| Crystal | System | Method | Remark | Quadrupole coupling eQVzz/h of ⁷³Ge [MHz] | Net spin on the atom (in its Voronoi cell) [electrons] |
|---|---|---|---|---|---|
| hexagonal GeO2 | substitutional sulfur on the oxygen site (S_O), charge +1, spin 1/2, about C1 symmetry, nucleus: Ge with 3 O at 1.72 Å and 1 S at 2.26 Å, 2.26 Å from the atom with the most spin, mean of 2 alike | PBEsol on HSE06 geometries | a lower, rearranged state exists | -41.3 | -0.001 |